Simulation summary

According to r²SCAN+rVV10, Ca2Cr2Si2C (space group I4/mmm) has a G-modulus of 63 GPa and a Young's modulus of 151 GPa.
At the DFT (PBE) level, LiB₆ (space group F4̄3m, no. 216) shows a G-modulus of 176 GPa and a Young's modulus of 403 GPa.
At the DFT (PBE) level, Lu2Pd4ZnSn (space group P4/mmm) shows a G-modulus of 24 GPa and a Young's modulus of 67 GPa.
According to DFT (r2SCAN), ZrSiS (space group P4/nmm, no. 129) has a G-modulus of 94 GPa and a Young's modulus of 228 GPa.